First-principles data

hexagonal PdLi2 (No. 191)
functional: PET-MAD-S 1.6 (machine-learned potential)
remark: without LO-TO splitting
top optical phonon: 476 cm⁻¹